crystal  system  theory  remark  migration barrier of the pair of substitutional Ru and a vacancy on Mo sites (along [-111]) [eV]  migration barrier of the pair of substitutional Ru and a vacancy on Mo sites (along [1-12]) [eV]
ruthenium diffusion along the CSL heterointerface of Mo(110) and Ti-terminated TiN(111)  14:13 coincidence cell, rotation angle 0.8°, TiN strained by 0.2% and -2.7%  r²SCAN  this method missed its lab check; an idealized interface  1.44  1.44